First-principles data

| formula | system | theory | remark | log10 of the rate constant in cm³ molecule⁻¹ s⁻¹ (100 °C, high-pressure limit) | log10 of the rate constant in cm³ molecule⁻¹ s⁻¹ (200 °C, high-pressure limit) | log10 of the rate constant in cm³ molecule⁻¹ s⁻¹ (300 °C, high-pressure limit) | log10 of the rate constant in cm³ molecule⁻¹ s⁻¹ (400 °C, high-pressure limit) |
|---|---|---|---|---|---|---|---|
| gas-phase oxidative addition Ir(C2H4)(acac) + NH3 → IrH(C2H4)(acac)(NH2) | acac: acetylacetonate | transition-state theory with Eckart tunneling on PW6B95-D3(BJ)//ωB97X-D3(BJ) | the same calculation in ωB97M-V missed its lab check on rates; overstated, as the saddle lies below the reactants; may be far slower at low pressure; the pair may be trapped as a complex | -9.3 | -9.3 | -9.6 | -10.1 |
| gas-phase ligand exchange Rh(cod)Cp + Al(CH3)3 → Rh(CH3)(cod) + Al(CH3)2Cp | cod: 1,5-cyclooctadiene | transition-state theory with Eckart tunneling on r2SCAN-D4//ωB97X-D3(BJ) | not checked against measurements | -28.8 | -24.4 | -21.9 | -20.7 |
| reaction HfF₄(g) + SiH₄(g) → Hf(SiH₃)F₃(g) + HF(g) | - | transition-state theory with Eckart tunneling on ωB97M-V//ωB97X-D3(BJ) | not checked against measurements | -40.7 | -34.6 | -30.6 | -27.7 |
| gas-phase reaction HfCpCl3 + Si(NH2)4 → Hf(NHSi(NH2)3)CpCl2 + HCl | second reactant: a molecular model of an amino group; surface modeled: silicon nitride | transition-state theory with Eckart tunneling on PW6B95-D3(BJ)//ωB97X-D3(BJ) | not checked against measurements; the pair has a much lower bound form, so the molecule may stay on the site instead; another of the model's groups binds in the highest saddle, which may lie too low | -16.4 | -16.6 | -16.6 | -16.7 |
| exchange reaction NbF₅(g) + SiCl₄(g) → NbClF₄(g) + SiCl₃F(g) | - | transition-state theory with Eckart tunneling on CCSD(T)//ωB97X-D3(BJ) | not checked against measurements; its basis overbinds saddles with such heavy atoms, so the barrier is probably too low | -23.2 | -21.4 | -20.1 | -19.2 |
| protonolysis reaction Rh(CH₂CHCH₂)₃(g) + HCOOH(g) → Rh(CH₂CHCH₂)₂(HCOO)(g) + CH₃CHCH₂(g) | - | transition-state theory with Eckart tunneling on ωB97M-V//ωB97X-D3(BJ) | this method missed its lab check on rates; part of the path wasn't followed, so the barrier may be higher | -22.0 | -20.6 | -19.7 | -18.9 |
| gas-phase protolytic ligand exchange between Zn(C₂H₅)₂ and CH₃CH(CH₃)OH forming Zn(CH₃CH(CH₃)O)(C₂H₅) and C₂H₆ | - | transition-state theory with Eckart tunneling on PW6B95-D3(BJ)//ωB97X-D3(BJ) | the same calculation in ωB97M-V missed its lab check on rates | -23.6 | -22.1 | -21.0 | -20.3 |
| the gas-phase reaction HfCp2Cl2 + HOSiH2OSiH2OH → Hf(OSiH2OSiH2OH)CpCl2 + CpH | path: direct proton transfer from the second OH; second reactant: a molecular model of a pair of neighbouring silanols; surface modeled: silica | transition-state theory with Eckart tunneling on ωB97M-V//ωB97X-D3(BJ) | not checked against measurements; part of the path wasn't followed, so the barrier may be higher; a far lower saddle may exist | -22.8 | -21.7 | -21.0 | -20.4 |